Simulation summary

Ta3Ge2 [P4/mbm] by PET-MAD-S 1.6 (machine-learned potential) -> elastic constant C44 98.68 GPa, Poisson's ratio (Hill average) 0.314, longitudinal speed of sound in a polycrystal 4.445 km/s, transverse speed of sound in a polycrystal 2.313 km/s, elastic Debye temperature 303.3 K
Ba2ZrRuO6 [Fm-3m], neutral antisite Zr on the Ba sublattice, 30-site supercell by DFT (r2SCAN) -> density of states within about 0.4 eV of the Fermi level 0.213 states/eV per atom, spin polarisation near the Fermi level -88.71 %, net spin moment of the cell 4 μB, largest spin moment on one atom 1.061 μB
Zr3Pt5 [P4/mmm], Ta-for-Zr substitution (14-fold site), site fraction 1/12 by SevenNet-0 (machine-learned potential) -> substitution energy 0.8 eV
ordered Ga0.25Al0.75As0.5Sb0.5 [R3m], Sn-for-As substitution (next to 4 Al), site fraction 1/8 by DFT (r2SCAN) -> lattice constant a 4.212 Å, lattice constant c 41.50 Å, mean distance from the doped site to its 4 nearest neighbours 2.623 Å, change in volume per atom 1.681 %
LiZrMn2Se6 [P-3m1], neutral antisite Zr on the Se sublattice (next to 3 Li and 3 Mn), 30-site supercell by rVV10 -> density of states within about 0.4 eV of the Fermi level 0.518 states/eV per atom, spin polarisation near the Fermi level 12.69 %, net spin moment of the cell 20.31 μB, largest spin moment on one atom 3.548 μB
Y3Ru3Zn8 [C2/m], neutral Y vacancy defect (12-fold site), 28-site supercell by DFT (r2SCAN) -> mean outward shift of the defect site's first shell of neighbours -0.102 Å, largest shift of a host atom 0.302 Å
YCo2In [Pmma], Ag-for-In substitution, site fraction 1/8 by DFT (PBEsol) (remark: doubtful) -> net spin moment of the cell 18.13 μB
Sc4SbAs3O12 [R3m] by MS2 -> mean electron effective mass 0.92 m_e
β-silyl rubidium, neutral H vacancy defect (site 1 of 2), 30-site supercell by HISS -> calculated widest gap near the Fermi level 2.270 eV, calculated gap between filled and empty levels 2.270 eV, net spin moment of the cell 1 μB, largest spin moment on one atom 0.083 μB
SrMgCu2 [P63/mmc], neutral Cu-on-Mg antisite, 32-atom cell by DFT (LDA) -> density of states within about 0.4 eV of the Fermi level 0.463 states/eV per atom
MgCuAgTiS4 [I-4] by DFT (r2SCAN) -> mean electron effective mass 1.01 m_e
ordered Mg1.5Zn1.5La [R3m] by DFT (r2SCAN) -> lattice constant a 5.068 Å, lattice constant c 24.81 Å
CdHg3Zn2Te6 [Pm], Bi substituting for Te (site 3 of 6), 1 in 12 by DFT (r2SCAN) -> lattice constant a 7.920 Å, lattice constant b 4.473 Å, lattice constant c 11.21 Å, mean distance from the doped site to its 4 nearest neighbours 2.784 Å, change in volume per atom 0.359 %
WAl (1 1 0) [Fd-3m], film thickness 8.8 Å by DFT (LDA) -> density of states within about 0.2 eV of the Fermi level 0.600 states/eV per atom
TaW2MoS8 [Cm], As substituting for S (site 1 of 8), 1 in 32 by r2SCAN+D3(BJ) -> density of states within about 0.4 eV of the Fermi level 0.331 states/eV per atom
ZrPd5As [P4/mmm], neutral Zr vacancy defect, 28-site supercell by hybrid DFT (HSE06) -> density of states within about 0.4 eV of the Fermi level 0.234 states/eV per atom